We ran DFT-r2SCAN on an O vacancy near the interface of Al2O3 on Al0.25Ga0.75N(0001) (1.1 Å into the amorphous Al2O3 from interface 2, the N face, (000-1), of Al0.25Ga0.75N against Al2O3) (remark: one site in one model; a metastable level in HSE06; the glass itself may hold the carrier; the defect moves or rebonds away from this site; the same calculation in HSE06 missed its lab check) and found that its ε(+1/0) − E$_{VBM}$, Al$_{0.25}$Ga$_{0.75}$N is 0.97 eV.
When a vacant nitrogen site (Va$_\text{N}$) in wurtzite aluminium nitride in P6$_{3}$mc (charge +2, spin 1/2, about C3v symmetry, nucleus: Al with 4 N at 1.87 to 1.92 Å, 2.97 Å from the atom with the most spin, mean of 6 alike) is calculated with r2SCAN on HSE06 geometries (remark: the sign means little, as η is near 1), the aluminum-27 nuclear quadrupole coupling eQV_zz/h is 3.10 MHz.
When gaseous MoOCl(NEt2) (name: chloro(diethylamido)oxomolybdenum) is calculated with ωB97M-V//ωB97X-D3(BJ) (remark: not checked against measurements; a ground state's spin is unsure; spin-contaminated), the vertical IE is 7.92 eV.
When LaRuSi$_{2}$ in P2$_{1}$/m (r2SCAN structure, axes b < a < c) is calculated with DFT-HSE06, the ρλ product (constant mean free path, from the direction-averaged conductivity) is 20.7 ×10⁻¹⁶ Ω m².
We ran rev-vdW-DF2 on the reaction SiClI* → SiI* + Cl* on Si-terminated PtSi(011) (axes b < a < c) and found that its Cl-Si bond length in the transition state (breaking bond) is 2.81 angstrom, its magnitude of the imaginary vibrational wavenumber at the saddle point, slab kept rigid is 56 cm⁻¹, its net atomic Bader charges summed over the adsorbate in the transition state is -0.20 e and its ΔE$_{ZPE}$‡ for the forward reaction is -0.01 eV.
When a near-interface C dangling bond with three Si neighbours in SiO$_{2}$ on the polar 4H-SiC surfaces (0.8 Å into the 4H-SiC from interface 2, the C face, (000-1), of 4H-SiC against SiO2, total charge 0, reaction: among the atoms of C• + HCl, a step that breaks Cl-H and forms Si-Cl and O-H) is calculated with LC-ωPBE + transition-state theory with a kT/h prefactor (remark: one path at one site in one model; a more direct path may be much lower; not checked against measurements), the log10(k$_{f}$/s⁻¹) with zero-point energy correction at 125 °C is -7.6, the log10(k$_{f}$/s⁻¹) with zero-point energy correction at 400 °C is 1.0, the log10 of the ZPE-corrected reverse rate constant in s⁻¹ at 125 °C is 9.7 and the log10 of the ZPE-corrected reverse rate constant in s⁻¹ at 400 °C is 11.2.
We ran ωB97X-D3(BJ) on the transition state (TS) of Al(CH$_{3}$)$_{3}$(g) + HOSiH$_{2}$OSiH$_{2}$OH(g) → Al(OSiH$_{2}$OSiH$_{2}$OH)(CH$_{3}$)$_{2}$(g) + CH$_{4}$(g) (singlet path; path: proton relay through the neighboring OH; second reactant: a molecular model of a pair of neighbouring silanols; surface modeled: silica) and found that its d(Al–C) of the breaking bond is 1.97 angstrom, its Mayer bond order of the breaking Al–C bond is 1.04, its H-O distance (shorter breaking bond) is 0.96 Å, its H-O Mayer bond order (shorter breaking bond) is 0.90, its H-O distance (longer breaking bond) is 1.15 Å and its H-O Mayer bond order (longer breaking bond) is 0.47.
When a cobalt interstitial (Co$_\text{i}$) in monoclinic hafnium(IV) oxide (net spin 2 μB at charge +3 and 1 μB at charge +2) is calculated with DD-r2SCAN (remark: the host also self-traps holes; such values missed their lab check), the photon energy of vertical emission on hole capture at charge +2, if radiative is 0.60 eV and the vertical optical ionization energy, hole to the valence band, initial charge state +3 is 2.43 eV.
We ran r2SCAN+rVV10 on SiH2Me2 adsorbed on hydroxylated α-Al2O3(0001), with 15.3 bridging OH per nm² (coverage 0.73 per nm², intact) and found that its minimum nonbonded H(ads)···H(surf) distance is 1.91 angstrom.
We ran PBEsol on HSE06 geometries on an O vacancy (charge 0; 5.5 Å into the amorphous SiO2 from the interface; nearest its centre are Si at 1.3 Å, Si at 1.4 Å and O at 2.4 Å) in a stack of SiO2 on Si0.75Ge0.25(110) strained to Si (remark: atoms' shifts narrowly missed their lab check; one small model of the interface) and found that its initial-state O 1s XPS shift produced by the defect at a single atomic site 4.0 Å from its center is 0.01 eV.
We ran DFT-HSE06 on a Ga dangling bond back-bonded to three N atoms near the interface of Si$_{3}$N$_{4}$ on the polar faces of GaN (0.6 Å into the GaN from interface 1, the Ga face, (0001), of GaN against Si3N4, total charge 0, reaction: Ga-H → bare Ga + H on a nearby anion) (remark: one path at one site in one model; not checked against measurements) and found that its forward barrier height is 1.65 eV, its activation energy for the reverse reaction, E$_{a}$,r is 0.33 eV and its energy difference between final and initial states, E$_{f}$ − E$_{i}$ is 1.32 eV.
When the Si vacancy at the Si core of the basal 90° Shockley partial in SiC in P63mc (4H polytype, Burgers vector 1/3⟨1-100⟩, line along ⟨11-20⟩, glide plane (0001), core structure: glide set, with the double-period reconstruction, one defect per 12.3 Å of line) is calculated with DFT-r2SCAN (remark: this method missed its lab check in Si; a neighbour fills the vacancy at the core or in the bulk), the segregation energy to the dislocation with E$_{F}$ at VBM + 0.48 eV, sign chosen so that positive means attraction is 3.32 eV and the segregation energy to the dislocation with E$_{F}$ at VBM + 2.4 eV, sign chosen so that positive means attraction is 3.42 eV.